Calculated properties

formula & system & method & remark & E_mix (reference: W2Te3S and Nb2Te3S sheets of the same type) [meV atom⁻¹] \\
\hline
W3NbTe6S2 & 2D form & SevenNet-0 (machine-learned potential) & - & 4.357 \\
WNbTe3S & 2D form & LDA & doubtful: it includes the strain energy of another functional's geometry & 22.31 \\